| compound | space group | system | functional | remark | electron effective mass [m_e] |
|---|---|---|---|---|---|
| Rb2TeBr3ClI2 | Cm | - | AM05 | doubtful | 0.57 |
| FeIn₁₂Os₃ | Amm2 | - | AM05 | doubtful: the gap is so narrow that the bands may be inverted | 0.83 |
| Br₂I₆NbTa | C2 | - | r2SCAN+D3(BJ) | - | 1.54 |
| CdGaNO | Pca2₁ | - | HISS | - | 0.23 |
| AsI₆Li₂Tl | R3̄ | - | HSE12s | - | 0.53 |
| O₄SiTi | P6₃mc | - | DFT (r2SCAN) | - | 2.95 |
| MgPSe3 | R-3 | sheet, 2 layers | rVV10 | doubtful: two programs disagree under rVV10 | 0.40 |
| AgF₆FrSn | P312 | - | DFT (PBEsol) | - | 0.61 |
| GeBiTe3 | P-31m | sheet, 4 layers | HSE06+D3(BJ) | doubtful | 0.10 |
| Hf₄MgO₁₀Zn | Amm2 | - | DFT (PBEsol) | - | 0.52 |
| HfPt2S6 | R-3 | sheet, 3 layers | r2SCAN+D3(BJ)-ATM | - | 0.89 |
| BiGaSb₂Se₆ | Cm | - | BEEF-vdW | - | 0.31 |
| CdCu₂GeS₃Se | Cm | - | mBEEF | - | 0.14 |
| Ag2GeTe3 | Cmc21 | - | DFT (r2SCAN) | doubtful: the gap is so narrow that the bands may be inverted | 0.06 |
| GeNaSb | P6₃mc | - | DFT (r2SCAN) | doubtful: the gap is so narrow that the bands may be inverted | 0.24 |
| Cu₆Li₂Te₈TiZr | F4̄3m | - | rSCAN | - | 1.65 |